First-principles data

EtI adsorbed on β-Si3N4(0001) with 6.0 NH2 and 6.0 NH per nm² (coverage 0.67 per nm², intact) was studied in r2SCAN+rVV10, where its smallest interatomic distance between non-bonded adsorbate I and surface H atoms equals 3.25 Å, its largest change in d(I–C) from the free to the adsorbed molecule equals 0.010 Å, its largest change in d(C–H) from the free to the adsorbed molecule equals 0.005 Å and its maximum change in C–C bond length upon adsorption equals -0.001 Å.

Within r2SCAN+rVV10, EtI adsorbed on α-cristobalite SiO2(101) with 2.4 OSiMe3 and 2.4 OH per nm² (not dissociated, surface concentration 0.61E14 cm-2) (remark: one of several forms of this termination) is found to have a smallest interatomic distance between non-bonded adsorbate I and surface H atoms of 3.12 Å, a largest change in d(I–C) from the free to the adsorbed molecule of 0.009 Å, a largest change in d(C–H) from the free to the adsorbed molecule of 0.005 Å and a maximum change in C–C bond length upon adsorption of -0.002 Å.

Within r2SCAN+rVV10, EtI adsorbed on diamond(100)-(2×1), with one H on each dimer atom (not dissociated, surface concentration 0.99E14 cm-2) is found to have a smallest interatomic distance between non-bonded adsorbate I and surface H atoms of 3.19 Å, a largest change in d(I–C) from the free to the adsorbed molecule of 0.004 Å, a maximum change in C–C bond length upon adsorption of -0.001 Å and a largest change in d(C–H) from the free to the adsorbed molecule of 0.001 Å.